Computed values

At the r2SCAN molecular dynamics level, one impact of a neutral 15 eV Ar atom on silicon (100) (clean p(2×2) buckled-dimer starting surface, added chlorine coverage 10.2 nm⁻²) (incident along the normal, aimed at a point 0.1 Å from the highest atom, which is Cl, on a line that passes 0.10 Å from Cl 1.0 Å above the top and 1.68 Å from Si at the top, slab at 0 K, depths below the host's highest atom, negative above it) (remark: one trajectory, not a mean) shows a projectile depth d(t = 107.2 fs) of -2.39 Å, a projectile depth d(t = 149.2 fs) of -2.44 Å, a projectile depth d(t = 233.2 fs) of -2.56 Å, a projectile depth d(t = 359.2 fs) of -2.72 Å, a projectile depth d(t = 485.2 fs) of -2.87 Å and a projectile depth d(t = 569.2 fs) of -2.98 Å.

At the r2SCAN molecular dynamics level, one impact of a neutral 5 eV H atom on clean TiN(100) surface (incident along the normal, on a line that passes 1.08 Å from N at the top and 1.12 Å from Ti 0.2 Å below the top, slab at 0 K, depths below the host's highest atom, negative above it) (remark: one trajectory, not a mean; leaves out the loss to the electrons, which may be larger) shows a projectile depth d(t = 13 fs) of -0.09 Å, a projectile depth d(t = 15.2 fs) of -0.31 Å, a projectile depth d(t = 19.7 fs) of -1.37 Å, a projectile depth d(t = 22 fs) of -1.90 Å, a projectile depth d(t = 24.3 fs) of -2.45 Å and a projectile depth d(t = 28.9 fs) of -3.53 Å.

According to r2SCAN molecular dynamics, one impact of a neutral 25 eV Ne atom on freestanding 1L h-BN (incident along the normal, aimed at a point 0.1 Å from the highest B atom, on a line that passes 0.10 Å from B at the top and 1.38 Å from N at the top, slab at 0 K, depths below the host's highest atom, negative above it) (remark: one trajectory, not a mean) has a projectile depth d(t = 0.8 fs) of -3.02 Å, a projectile depth d(t = 5 fs) of -2.37 Å, a projectile depth d(t = 9.3 fs) of -1.73 Å, a projectile depth d(t = 14.5 fs) of -1.02 Å, a projectile depth d(t = 16.4 fs) of -0.85 Å and a projectile depth d(t = 34.2 fs) of -1.09 Å.

At the r2SCAN molecular dynamics level, one impact of a neutral 25 eV Ne atom on reconstructed β-Si₃N₄(0001) without any termination (incident along the normal, on a line that passes 1.78 Å from N 0.8 Å below the top and 0.46 Å from Si 1.9 Å below the top, slab at 0 K, depths below the host's highest atom, negative above it) (remark: one trajectory, not a mean) shows a projectile depth d(t = 30.4 fs) of 0.89 Å, a projectile depth d(t = 39.2 fs) of 0.53 Å, a projectile depth d(t = 48 fs) of 0.08 Å, a projectile depth d(t = 57.5 fs) of -0.47 Å, a projectile depth d(t = 66.6 fs) of -1.06 Å and a projectile depth d(t = 75.5 fs) of -1.64 Å.